Simulation summary

1. Ga$_6$PAs$_4$Sb [Pm, #6], neutral antimony-on-arsenic antisite (SbAs) (site 4 of 4), 24-atom host supercell, chemical potentials taken from the elemental phases: DFT-HSE06 (remark: doubtful: it includes the strain energy of another functional's geometry) formation energy 0.80 eV
2. NbPdSi [P-62m]: PET-OMat-S (machine-learned potential) formation energy from the elements -0.64 eV per atom
3. ZrAlMoN3 [I4mm], S substituting for N (next to 4 Al, 1 Mo and 1 Zr), 16.7% S: DFT-r2SCAN lattice parameter a 3.145 Å, cell parameter along the c axis 13.52 Å, mean dopant-site bond length (CN = 6) 2.317 Å, atomic volume change ΔΩ/Ω$_0$ 8.564 %
4. Cr$_3$GeC [Cmcm, #63], silicon substitutional on germanium (SiGe), sublattice concentration 1/6: DFT-PBEsol lattice parameter a 2.835 Å, b-axis lattice constant 10.08 Å, cell parameter along the c axis 7.558 Å, mean dopant-site bond length (CN = 8) 2.475 Å, atomic volume change ΔΩ/Ω$_0$ -0.700 %
5. Ti3SnC [C2/m], V substituting for Ti (site 2 of 2), 1 in 18: DFT-HSE06 ΔE$_{sub}$ 0.50 eV
6. AlGa$_2$AsSb$_2$ [C222, #21]: PET-OMat-S (machine-learned potential) formation energy from the elements -0.21 eV per atom
7. Zn$_3$CdS$_3$Te [Cm, #8], bismuth substitutional on sulfur (BiS) (site 3 of 3), sublattice concentration 1/12: MACE-MPA-0 (machine-learned potential) ΔE$_{sub}$ 2.07 eV
8. MgLa2SiO6 [I4/m], (100) surface, 5.4 Å film: PBEsol+D3(BJ) (remark: doubtful: it includes the strain energy of another functional's geometry) specific surface energy 1.85 J m⁻²